First-principles data

With HSE06-D3(BJ)//r2SCAN+rVV10, we obtain for the reaction [C6H4N3]* + Ru(EtCp)2 → EtCp* + [C6H4N3]Ru(EtCp) (Ru(EtCp)2 = bis(ethylcyclopentadienyl)ruthenium) at a full inhibitor layer of benzotriazole (bound by benzotriazole + OH* → C6H4N3* + H2O; 2.1 per nm²), less one molecule per cell, on a-SiO<sub>2</sub> (4.1 OH/nm²) (1.45 nm² cell) (remark: not checked against measurements; from a constrained structure, not a true saddle; one patch of a glass that a learned potential made; the reference layer relaxed to a lower form; the slab has a lower form) a transition-state energy referenced to the reactants at infinite separation of 1.88 eV and an activation barrier relative to the adsorbed state of 2.82 eV.
Calculations on F adsorbed on free-standing single-layer 2H-WSe<sub>2</sub> with dielectric-dependent range-separated hybrid r2SCAN yield a thermodynamically stable charge state with the Fermi level at mid-gap of -1 e, a maximum stable defect charge q<sub>max</sub> of 1 e and a most negative stable charge state of -1 e.
Calculations on wurtzite ZnO with Mg on 33.3% of the cation sites ((0001) film at -3% biaxial strain, one quasi-random Zn32Mg16O48 cell) with DFT-PBEsol (remark: not checked against measurements) yield an ε<sub>11</sub>^S (static, ⊥ c) of 7.68 and a static dielectric constant along c at fixed strain of 8.31.
Calculations on the decomposition of the BF adsorbate to B and F adatoms on rhodium (211) with rev-vdW-DF2 yield a d(B–F) at the transition state for the bond being cleaved of 2.36 Å, an absolute value of the transition-state imaginary frequency, frozen slab of 155 cm^-1, a net Bader charge of the adsorbate at the transition state of -0.29 e and a ZPE correction to the forward barrier of -0.03 eV.
Calculations on an unsupported (110) nanosheet comprising 6 cationic layers of t-Hf<sub>0.5</sub>Zr<sub>0.5</sub>O<sub>2</sub> (P42/nmc) (indexed on a 3.6 × 3.6 × 5.2 Å cell, Hf and Zr in alternate planes, in-plane lattice relaxed, with areas as cut, bare) with PBEsol on r2SCAN+rVV10 geometries (remark: not checked against measurements) yield a γ<sub>surf</sub> (mean of both faces) of 1.8 J m⁻², an excess energy over the monoclinic bulk crystal (space group P21/c) of 586.8 meV per cation, a parent bulk phase energy with the monoclinic (P21/c) bulk set to zero of 106.6 meV per cation and a magnitude of the vacuum-level step across the film of 0.01 eV.
Calculations on IrNaO<sub>3</sub> [Cmcm, orthorhombic] (r2SCAN structure, axes a < c < b) with r2SCAN + Boltzmann transport with a constant mean free path (remark: not checked against measurements) yield an orbital magnetoresistance with the field perpendicular to the current (three-axis average, field × mean free path = 100 T nm) of 1.1 %, an orbital magnetoresistance with the field perpendicular to the current (three-axis average, field × mean free path = 1000 T nm) of 32 %, a longitudinal orbital magnetoresistance Δρ/ρ at Bℓ = 100 T nm, averaged over three axes of 0.91 % and a longitudinal orbital magnetoresistance Δρ/ρ at Bℓ = 1000 T nm, averaged over three axes of 19 %.
Calculations on the hcp Ru(0001) / P-3m1 Pt2Al3(11-20) junction (listed from the bottom up, matched at 12:2 surface cells, strained by up to 2.1%, close-packed rows parallel) with r2SCAN + Landauer transport (remark: this method missed its lab check on sharp joins of pure metals; an idealized interface) yield a RA product of 2.44 fΩ m², a mean electron reflection probability for incidence from the lower Ru of 84.2 %, an average reflection probability of electrons arriving from the overlying Pt<sub>2</sub>Al<sub>3</sub> of 45.1 % and a Landauer conductance per unit area of 0.2652 ×10¹⁵ S/m².
With r2SCAN+rVV10, we obtain for the reaction Si-O + HCl → Si-Cl + H-O of one molecule with one Si-O bond in organosilicate glass (SiCOH) with one methyl group to three Si (modelled as Si30C10O55H30) (at one 1.65 Å bond picked for a low transition state, with the attacked Si bonded to 3 O and 1 C, and the leaving O to 2 Si at an angle of 122° to the bond, before the molecule comes) (remark: the glass is a bond-switching model) a QTAIM charge of the attacked Si center of 3.16 e and a net Bader charge on the departing O of -1.63 e.
Calculations on B on Al's site next to interstitial H in wurtzite AlN [P63mc] (charge -1, atom: Al with 1 H at 1.83 Å, 4 N at 1.90 to 1.92 Å and 1 B at 2.47 Å, 1.8 Å from the defect) with DFT-r2SCAN yield a ground-state q<sub>Bader</sub>(Al) of 2.40 e and a change in Al Bader charge relative to the perfect crystal of 0.00 e.
With r2SCAN+rVV10, we obtain for the band of the rock of CH3 bonded to Si (mixed with the antisymmetric Si-C stretch of CH3 bonded to Si; the 3rd highest in wavenumber of 3 such; 3 modes per cell) at the reacting site after the step SiMe3(NMe2) → SiMe3* + NMe2* on bare (-111) surface of monoclinic HfO<sub>2</sub> (1.3 nm² cell) (remark: such values missed their lab check in r2SCAN+rVV10; the product may have lower forms) an ω<sub>harm</sub> (intensity-weighted mean) of 679 cm^-1 and a harmonic wavenumber after deuteration (H → D) of 547 cm^-1.
With rev-vdW-DF2, we obtain for As in place of one Co atom 1.9 Å below the ferromagnetic Co(0001) surface (remark: this method missed its lab check on pure metals) a substitution energy ΔE<sub>sub</sub> (As source: AsH<sub>3</sub> gas minus 3/2 H<sub>2</sub>, Co sink: bulk ferromagnetic Co) of -0.56 eV and an E<sub>seg</sub> (vs. equivalent site 4.0 Å deep, negative when this site is preferred) of 0.24 eV.
Calculations on an interstitial Zn atom (Zn<sub>i</sub>) in ceria (CeO<sub>2</sub>) [Fm-3m, cubic] with DFT-r2SCAN yield a Bader charge on Zn for defect charge state q = +2 of 1.24 e.
With DFT-r2SCAN, we obtain for an In atom (bonded to 5 O; 3.53 Å from the defect) at an O vacancy holding one H (charge -1; as H on metal; the missing O was bonded to 2 In and 2 Zn; nearest metals Zn at 1.8 Å, In at 2.0 Å, Zn at 2.3 Å, In at 2.7 Å and In at 3.7 Å) in a-InGaZnO (In:Ga:Zn = 5:1:6) (remark: not checked against measurements; a learned potential made the glass; it may ionize in a larger cell; metals trap two of the electrons, and in HSE06 such forms are almost never as stable as charge +1; without the cell's charged background, about 0.2 eV higher per unit of positive charge; with the core hole its sign may differ) an initial-state In 1s binding energy relative to the average for indium in the defect-free film of 0.12 eV and an initial-state In 1s core-level binding energy shift relative to the same atom in the defect-free structure of 0.15 eV.
With RPBE, we obtain for Sb substituting for Si at the (114)[1-10] symmetric tilt grain boundary in C11b MoSi2 (one solute atom per 0.81 nm²) (remark: not checked against measurements) an energy change on moving the solute from a substitutional site in bulk MoSi<sub>2</sub> to the most stable segregation site of -1.04 eV.
With scalar-relativistic r2SCAN, we obtain for an isolated pair of neutral Kr and Xe atoms (lowest electronic state found, spin-unrestricted) an expectation value of S² at a separation of 1.3 Å of 2.00, an expectation value of S² at a separation of 1.4 Å of 0.00, an expectation value of S² at a separation of 1.5 Å of 0.00, an expectation value of S² at a separation of 1.6 Å of 0.00, an expectation value of S² at a separation of 1.8 Å of 0.00 and an expectation value of S² at a separation of 2 Å of 0.00.
With harmonic transition-state theory on RPBE//rev-vdW-DF2, we obtain for the reaction SiHF3* → SiHF2* + F* on Si-terminated NbSi2(10-12) a log10(k<sub>f</sub>/s⁻¹) at 200 °C of 6.2, a log10(k<sub>f</sub>/s⁻¹) at 300 °C of 7.2, a log10(k<sub>f</sub>/s⁻¹) at 400 °C of 7.9, a log10 of the site-normalized backward rate constant in s⁻¹ at unit coverages, 300 °C of 9.9 and a log10 of the reactive sticking probability at 300 °C of -8.8.
Calculations on gaseous SiF3(OH) (name: trifluoro(hydroxy)silane) with ωB97X-D3(BJ) yield a Hirshfeld charge on Si of 0.65 e, a q<sub>Hirshfeld</sub> per F atom of -0.19 e and a total Hirshfeld charge on the hydroxido ligand of -0.10 e.
Calculations on the reaction Hf-O + H2O → Hf-OH + H-O of one molecule with one Hf-O bond in amorphous Hf2Si2O5N2 (at one 1.96 Å bond picked for a low product, with the attacked Hf bonded to 6 O, and the leaving O to 2 Hf at an angle of 147° to the bond) with r2SCAN on r2SCAN+rVV10 geometries (remark: the same calculation in r2SCAN+rVV10 missed its lab check on reaction energies; a learned potential made the glass; other bonds change too; the search is unsure in glasses with a metal; the attacked bond doesn't fully break) yield an E(product) − E(empty glass) − E(free molecule) of -2.14 eV.
Calculations on electron-impact ion-pair formation from gas-phase SiF<sub>2</sub>(NH<sub>2</sub>) giving SiF(NH<sub>2</sub>)⁺ and F⁻ with PBE0-D3(BJ)//ωB97X-D3(BJ) (remark: not checked against measurements) yield a minimum energy thermochemically required for the reaction at 0 K of 10.50 eV.
With HSE06 on r2SCAN geometries, we obtain for a Ga atom (bonded to 5 O; to 4 O without the defect; 2.61 Å from the defect) at interstitial H (charge +1; as a hydroxyl; nearest metals Ga at 2.5 Å, Ga at 2.6 Å, In at 2.7 Å, In at 2.8 Å and In at 2.9 Å) in amorphous In-Ga-O with In:Ga = 2:1 (remark: such values missed their lab check; a learned potential made the glass) a ⁷¹Ga NMR quadrupolar coupling parameter C_Q of 18.4 MHz.
Calculations on the reaction Si(OH)(OtBu)3 → Si(OH)(OtBu)2* + OtBu* (Si(OH)(OtBu)3 = tris(tert-butoxy)(hydroxy)silane) on bare tungsten(110) (1.13 nm² cell) with r2SCAN+rVV10 (remark: not checked against measurements) yield a ΔE<sub>r</sub> for forming the adsorbed products from the non-interacting reactants, with the surface annealed of -3.33 eV.
Calculations on LuNiPb [P-62m] (r2SCAN structure) with DFT-PBEsol yield a ⟨v<sub>F</sub>⟩ of 4.79 ×10⁵ m/s.
Calculations on the reaction HfCp(OMe)3 → C8H13HfO3* + H* (by C-H scission; HfCp(OMe)3 = (cyclopentadienyl)trimethoxohafnium) on bare ruthenium(0001) (1.01 nm² cell, gas at 10 Pa) with transition-state theory on r2SCAN+rVV10 (remark: this method missed its lab check on sticking probabilities; crowded by its periodic images) yield a k<sub>B</sub> T² d ln k/dT for the reaction from the adsorbed state at 250 °C of 0.37 eV, a lg(A/s⁻¹) for the forward reaction of the adsorbed reactant, T = 250 °C of 13.0, a log k (base 10, k in s⁻¹) for the surface reaction from the adsorbed state at 250 °C of 9.4, a log10 k<sub>r</sub> (reverse reaction, k<sub>r</sub> in s⁻¹) at 250 °C of 6.8 and a log10 of the reactive sticking probability at 250 °C of 0.0.
Calculations on an O atom (bonded to 4 Zn; 3.18 Å from the defect) at an O vacancy holding one H (charge +1; as H on metal; the missing O was bonded to 4 Zn; nearest metals Zn at 2.0 Å, Zn at 2.0 Å, Zn at 2.0 Å, Zn at 3.0 Å and Zn at 3.4 Å) in a-InGaZnO (In:Ga:Zn = 1:1:4) with HSE06 on r2SCAN geometries (remark: such values missed their lab check; a learned potential made the glass) yield a ¹⁷O C_Q of -1.87 MHz.